Calculations on Mn₄Al₅Si₃ (Cm, No. 8) with r2SCAN meta-GGA yield a volumetric mass density of 4.99 g/cm³, an energy relative to the most stable decomposition products of 67 meV per atom, a crystal binding energy relative to isolated atoms of 3.98 eV per atom and a D(EF) of 0.21 per eV per atom.
Calculations on Zr₃Si (P4₂/n, No. 86) with r2SCAN meta-GGA yield a volumetric mass density of 6.06 g/cm³, an energy relative to the most stable decomposition products of 24 meV per atom, a crystal binding energy relative to isolated atoms of 6.03 eV per atom and a D(EF) of 1.02 per eV per atom.
With r²SCAN+U, we obtain for NiSeO₄ (Cmcm, No. 63) a volumetric mass density of 4.77 g/cm³ and an energy relative to the most stable decomposition products of -79 meV per atom. As measured, it has a density of 4.808 g/cm³ (NiSO4 type, 298 K, X-ray density, X-ray powder diffraction).
With r²SCAN+rVV10, we obtain for α-Se₄N₄ a volumetric mass density of 4.26 g/cm³, an energy relative to the most stable decomposition products of 832 meV per atom and a crystal binding energy relative to isolated atoms of 2.94 eV per atom. Experimentally, it has a density of 4.2 g/cm³ (monoclinic).
Calculations on La₅Bi₃ (P6₃/mcm, No. 193) with r²SCAN+rVV10 yield a volumetric mass density of 8.06 g/cm³, an energy relative to the most stable decomposition products of 14 meV per atom, a crystal binding energy relative to isolated atoms of 4.61 eV per atom and a D(EF) of 0.72 per eV per atom.
With DFT (PBEsol), we obtain for Mg₅Pt₆Tl (P4/mmm, No. 123) a volumetric mass density of 13.03 g/cm³, an energy relative to the most stable decomposition products of 50 meV per atom and a D(EF) of 0.25 per eV per atom.
Calculations on YSi3 (P-6m2) with r2SCAN meta-GGA yield a volumetric mass density of 3.58 g/cm³, an energy relative to the most stable decomposition products of 135 meV per atom, a crystal binding energy relative to isolated atoms of 4.88 eV per atom and a D(EF) of 0.21 per eV per atom.
Calculations on Y₂Zr₇P₁₀ (C2/m, No. 12) with r2SCAN meta-GGA yield a volumetric mass density of 4.86 g/cm³, an energy relative to the most stable decomposition products of 53 meV per atom, a crystal binding energy relative to isolated atoms of 5.81 eV per atom and a D(EF) of 0.32 per eV per atom.
Calculations on CaAl (Pnma, No. 62) with r2SCAN meta-GGA yield a volumetric mass density of 1.95 g/cm³, an energy relative to the most stable decomposition products of 40 meV per atom, a crystal binding energy relative to isolated atoms of 3.10 eV per atom and a D(EF) of 0.59 per eV per atom.
With r2SCAN meta-GGA, we obtain for TiMo₂Ga₂B₄ (Immm, No. 71) a volumetric mass density of 7.39 g/cm³, an energy relative to the most stable decomposition products of 35 meV per atom, a crystal binding energy relative to isolated atoms of 5.73 eV per atom and a D(EF) of 0.15 per eV per atom.
With r²SCAN+rVV10, we obtain for Dy₃CdO₂(BH₄)₂Br₄F (P3, No. 143) a volumetric mass density of 5.45 g/cm³ and an energy relative to the most stable decomposition products of 37 meV per atom.
Calculations on Rh₃Al₄ (Cmmm, No. 65) with r2SCAN meta-GGA yield a volumetric mass density of 6.73 g/cm³, an energy relative to the most stable decomposition products of 56 meV per atom, a crystal binding energy relative to isolated atoms of 5.37 eV per atom and a D(EF) of 0.30 per eV per atom.
With r2SCAN meta-GGA, we obtain for Sc2Hf2ZrSi3 (Cmcm) a volumetric mass density of 6.78 g/cm³, an energy relative to the most stable decomposition products of 48 meV per atom, a crystal binding energy relative to isolated atoms of 5.87 eV per atom and a D(EF) of 0.62 per eV per atom.
With r²SCAN+rVV10, we obtain for K₂PaCl₆ (P2₁/c, No. 14) a volumetric mass density of 3.15 g/cm³, an energy relative to the most stable decomposition products of -49 meV per atom and a crystal binding energy relative to isolated atoms of 4.18 eV per atom.
With r²SCAN+rVV10, we obtain for B₂As₃S₂ (P3, No. 143) a volumetric mass density of 3.77 g/cm³, an energy relative to the most stable decomposition products of 15 meV per atom and a crystal binding energy relative to isolated atoms of 4.26 eV per atom.
Calculations on NbCu₂Au₁₅In₂ (C2/m, No. 12) with HSE06 hybrid DFT yield a volumetric mass density of 16.32 g/cm³ and an energy relative to the most stable decomposition products of 7 meV per atom.
With r2SCAN meta-GGA, we obtain for Cu₇Ge₂ (Im3̄m, No. 229) a volumetric mass density of 8.85 g/cm³, an energy relative to the most stable decomposition products of 55 meV per atom, a crystal binding energy relative to isolated atoms of 3.83 eV per atom and a D(EF) of 0.26 per eV per atom.
Calculations on half-Heusler LiZnAs (F4̄3m, No. 216) with r2SCAN meta-GGA yield a volumetric mass density of 4.75 g/cm³, an energy relative to the most stable decomposition products of -123 meV per atom and a crystal binding energy relative to isolated atoms of 2.60 eV per atom. Measurements on it find a density of 4.58 g/cm³ (zincblende).
With r2SCAN meta-GGA, we obtain for Ta₂Si₃N₆ (R3̄m, No. 166) a volumetric mass density of 7.88 g/cm³, an energy relative to the most stable decomposition products of 265 meV per atom and a crystal binding energy relative to isolated atoms of 6.38 eV per atom.
With r²SCAN+rVV10, we obtain for KSc₂B₂O₂ (R3̄m, No. 166) a volumetric mass density of 3.62 g/cm³, an energy relative to the most stable decomposition products of 92 meV per atom, a crystal binding energy relative to isolated atoms of 6.02 eV per atom and a D(EF) of 0.18 per eV per atom.
With r²SCAN+rVV10, we obtain for K₄MgBr₆ (R3̄c, No. 167) a volumetric mass density of 3.15 g/cm³, an energy relative to the most stable decomposition products of 0 meV per atom and a crystal binding energy relative to isolated atoms of 3.22 eV per atom.
Calculations on CsRu2P2 (I4/mmm) with r2SCAN meta-GGA yield a volumetric mass density of 5.74 g/cm³, an energy relative to the most stable decomposition products of -94 meV per atom, a crystal binding energy relative to isolated atoms of 4.75 eV per atom and a D(EF) of 0.45 per eV per atom.
With r2SCAN meta-GGA, we obtain for YGe₄ (P3̄m1, No. 164) a volumetric mass density of 5.56 g/cm³, an energy relative to the most stable decomposition products of 146 meV per atom, a crystal binding energy relative to isolated atoms of 4.19 eV per atom and a D(EF) of 0.33 per eV per atom.
Calculations on Cd₂SF₂ (P3̄m1, No. 164) with r²SCAN+rVV10 yield a volumetric mass density of 6.22 g/cm³, an energy relative to the most stable decomposition products of 27 meV per atom and a crystal binding energy relative to isolated atoms of 3.31 eV per atom.